DFT results

compound & space group & system & method & remark & result \\
\hline
monoclinic HfO2 & P2_1/c & complex of a Sc dopant on a Hf site and a Si dopant on a Hf site, charge -1, atom: O with 1 Si at 1.63 Å, 1 Hf at 2.04 Å and 1 Sc at 2.17 Å, 1.6 Å from the defect & r²SCAN & - & ground-state Bader charge of O -1.48 e; Bader charge difference Δq of O (defective minus pristine crystal) -0.19 e \\
monoclinic ZrO2 & P21/c & Ca on Zr's site next to interstitial F, charge -3, atom: O with 3 Zr at 1.99 to 2.86 Å, 1 Ca at 2.35 Å, 1 F at 2.39 Å and 1 O at 2.43 Å, 2.3 Å from the defect & r²SCAN & - & ground-state Bader charge of O -1.28 e; Bader charge difference Δq of O (defective minus pristine crystal) 0.02 e \\
hydroxylated α-Al2O3(0001) slab carrying 15.3 bridging OH groups per square nanometer of surface & - & surface O atom (bonded to H and 2 Al, and to Ga of the adsorbate; donating 2 H bonds to O; 0.2 Å above the adsorbate-free surface's top heavy atom; one of 2 alike) beside reacted Ga2Cl6 (split into 2 × Cl3Ga (on O)), areal coverage of 0.73 per square nanometer & r2SCAN on r2SCAN+rVV10 geometries & other products may be lower & Bader charge on O in the ground state -1.44 e; Bader charge of O with the core hole (hole charge included) -0.95 e; max–min spread in initial-state O 1s chemical shifts among like atoms 0.08 eV \\
α-cristobalite SiO2(101) with 4.9 single silanols per nm² & - & O atom (in C5H15N2O3Sn; bonded to O and Sn) of the adsorbed product of the step O-SnMe(NMe2)2* + O3 → O-Sn(NMe2)2(OOOMe)* (earlier: SnMe(NMe2)3 binds at O-H and loses NMe2 as HNMe2), coverage 0.61 per nm² & r2SCAN on r2SCAN+rVV10 geometries & the product may have lower forms & Bader charge on O in the ground state -0.59 e \\
hydroxylated hexagonal La2O3(0001), with 10.0 OH per nm² & - & surface O atom (bonded to H and 2 La, and to Ta of the adsorbate; donating an H bond to O; level with the adsorbate-free surface's top heavy atom) beside the adsorbed product of the step O-H* + Ta(NtBu)(NEt2)3 → O-Ta(NtBu)(NEt2)2* + HNEt2, coverage 0.83 per nm² & r2SCAN on r2SCAN+rVV10 geometries & one of several forms of this termination; the surface is metastable, as it has a lower form; the product may have lower forms; a little less sure, as it converged slowly & Bader charge of O with the core hole (hole charge included) -0.86 e \\